Q: What does r²SCAN+rVV10 give for the etch step (*O)2SiF2 + HF(g) → (*O)SiF3 + *OH (HF breaking the Si-O back bond; once the site has reacted with 1 HF) on (101) face of α-cristobalite SiO₂ carrying 4.9 NH₂ per nm² (1.63 nm² supercell) (remark: this method missed its lab check on barriers; the surface is metastable, as it has a lower form)?
A: The barrier height ΔE‡ above the adsorbed pre-reaction complex is 1.35 eV, the E_TS (relative to separated reactants) is 0.69 eV and the reverse activation barrier is 0.91 eV.